DFT (PBEsol) predicts that rhombohedral Be2Mg3Se2Te3 (R3m) (+2% biaxial strain in the (0001) plane, other dimensions held) has an average electron effective mass of 0.21 m_e.

DFT (LDA) gives tetragonal Fe9Co2Ni (P4/mmm) an elastic constant C13 of 196.7 GPa, an elastic constant C33 of 291.8 GPa, an elastic constant C44 of 146.4 GPa, a largest on-site spin moment of 2.445 Bohr magnetons, a MAE per atom (> 0 for easy axis) of -0.006 meV/atom and a magnetocrystalline anisotropy constant K (K > 0 for an easy axis) of -0.089 MJ/m³.

PET-OMAD-S (machine-learned potential) predicts that tetragonal LiIn5S4Se4 (P-42m) (-2% uniaxial strain along [110]) has a mean atomic volume of 25.8 Å³ per atom.

DFT (PBEsol) gives Sc2MnNi3 (Cmmm) a mean atomic volume of 14.0 Å³ per atom.

GW (G₀W₀@PBE) predicts that monoclinic H2TeNF5 (P2_1) has a theoretical lowest direct band-gap energy E_dir of 6.782 eV.

SOGGA predicts that Na2FeGeS4 (C2) (spins parallel) has a largest on-site spin moment of 3.153 Bohr magnetons.

PET-OMat-S (machine-learned potential) gives tetragonal MnAu9Cu2 (P4/mmm) a lowest zone-center optical phonon frequency (negative if imaginary) of 38.73 cm^-1.

DFT (r2SCAN) gives tetragonal Na4UO5 (I4/m) (+1.5% uniaxial strain along [001]) a theoretical VBM–CBM gap of 2.40 eV.